{"formula": "hexagonal BAs", "sg": "P63/mmc, no. 194", "case": "under uniaxial strain of +4.5% in the [11-20] direction", "xc": "rev-vdW-DF2", "lowest zone-center optical phonon frequency (negative if imaginary) [cm-1]": 30.00}
{"formula": "tetragonal Ca2ZrSnO6", "sg": "P4/mmm, no. 123", "xc": "SevenNet-0 (machine-learned potential)", "lowest zone-center optical phonon frequency (negative if imaginary) [cm-1]": -153.0}